H at an interstitial site of the Σ9(221)[11̄0] STGB in RuAl with the CsCl structure (segregant areal density 3.75 nm^-2) was studied in r2SCAN meta-GGA, where its smallest distance between an hydrogen atom and any ruthenium atom equals 1.77 Å, its smallest distance between an hydrogen atom and any aluminum atom equals 2.01 Å, its Bader-analysis charge state of the hydrogen solute (negative = electrons gained) equals -0.37 e and its Δδ_n (normal expansion, relative to clean GB) equals 0.11 Å. Within r2SCAN meta-GGA, the H-decorated (101̄3)[12̄10] symmetric tilt grain boundary in hcp Ru (solute in interstitial positions, 1.5 per nm² of boundary area) is found to have a smallest distance between an hydrogen atom and any ruthenium atom of 1.92 Å, a Bader-analysis charge state of the hydrogen solute (negative = electrons gained) of -0.20 e and a Δδ_n (normal expansion, relative to clean GB) of 0.02 Å.